First-principles data

We ran r²SCAN on a (110) slab of VAl3 (vanadium trialuminide) [I4/mmm] (tI8 D0_22, 15.9 Å non-symmetric slab relaxed in 1×1, planes at the cut 1.32 Å apart, Al top layer on one side and V,Al on the other, Al side, V at z = −1.26 Å from the topmost atom) (remark: r2SCAN probably overstates the clean faces' magnetism) and found that its outward displacement from the bulk site is 0.01 Å, its lateral displacement from the bulk site is 0.00 Å, its Bader charge is 0.17 e, its shortest V-Al distance is 2.65 Å and its atomic magnetic moment is 0.02 μB.
When the A-B-A-B sequence of close-packed steps on the (0001)-oriented surface of Ru (ruthenium metal) [P6_3/mmc] (one-layer steps of two kinds in turn on the unreconstructed vicinal (0 1 -1 12), 14.0 Å terraces, for the Ru atom having 10 neighbours within 3.15 Å) is calculated with PBEsol, the outward displacement from the bulk site (normal to the vicinal surface) is 0.00 Å, the mean change in its bond lengths from the bulk is -0.2 % and the centre of its occupied d states (relative to the Fermi level) is -2.85 eV.
We ran r²SCAN on a (100) slab of KTaO3 (KTO) [Pm-3m] (cubic perovskite structure, 16.0 Å slab, relaxed in the 1×1 cell, cut between atomic planes 2.00 Å apart, with K and O outermost on one side and Ta and O on the other, on the side cut with Ta and O outermost, for the outermost O atom) (remark: may depend on the slab's thickness) and found that its outward displacement from the bulk site is 0.21 Å, its lateral displacement from the bulk site is 0.00 Å, its Bader charge is -1.25 e and its shortest O-Ta distance is 2.012 Å.
We ran PBEsol on the step along [010] on the (100) surface of W [Im-3m] (unreconstructed, one layer high, from the vicinal (701) surface with terraces 11.1 Å wide, mean over the W atoms with 9 neighbours within 3.28 Å) and found that its outward displacement from the bulk site (normal to the vicinal surface) is -0.17 Å, its mean change in its bond lengths from the bulk is -2.1 % and its centre of its occupied d states (relative to the Fermi level) is -2.06 eV.
We ran PBEsol on the non-close-packed step running along [11-2] on the (111) surface of NiSi2 (nickel disilicide) (structure fluorite, unreconstructed, terrace termination whole Si-Ni-Si layer, step height one layer, vicinal plane (375), terrace width 9.5 Å, edge termination second in energy ranking in PBEsol at midway chemical potentials, minimum-coordination atom Si (5 neighbours), stoichiometric, mean over Si sites with 6 neighbours inside 2.80 Å) and found that its outward displacement from the bulk site (normal to the vicinal surface) is -0.14 Å and its mean change in its bond lengths from the bulk is -1.7 %.
When the (10-14) surface of SiC [P63mc] (4H polytype, 16.5 Å slab, relaxed in the 1×1 cell, cut between atomic planes 0.16 Å apart, with Si outermost on one side and C on the other, on the side cut with C outermost, for the C atom 0.31 Å below the outermost atom) is calculated with r²SCAN (remark: may depend on the slab's thickness), the outward displacement from the bulk site is -0.14 Å, the lateral displacement from the bulk site is 0.85 Å, the Bader charge is -1.30 e, the shortest C-C distance is 1.384 Å and the atomic magnetic moment is 0.00 μB.
When a (100) slab of Si2N2O (disilicon dinitride oxide) [Cmc2_1] (sinoite structure, axes c < b < a, 17.8 Å slab, relaxed in the 1×1 cell, a cut that shares one atomic plane's atoms between the two sides, with O outermost on both sides, for the Si atom 1.21 Å below the outermost atom) is calculated with r²SCAN (remark: may depend on the slab's thickness; the clean faces are a reconstruction, which may need heat to form; the slab may have begun to change phase, so it may depend on the thickness), the outward displacement from the bulk site is -0.22 Å, the lateral displacement from the bulk site is 0.47 Å, the Bader charge is 3.11 e and the shortest Si-O distance is 1.706 Å.
When a (100) slab of CdTe (cadmium telluride) [F-43m] (outermost Cd atom on the Cd-terminated side of a relaxed Te/Cd-terminated slab, 19.7 Å thick, 1×1 surface cell, interlayer spacing 1.64 Å at the cut) is calculated with r²SCAN (remark: the clean faces are a reconstruction, which may need heat to form; may depend on the slab's thickness), the outward displacement from the bulk site is -1.18 Å, the lateral displacement from the bulk site is 1.86 Å, the Bader charge is 0.37 e, the shortest Cd-Te distance is 2.999 Å and the atomic magnetic moment is 0.00 μB.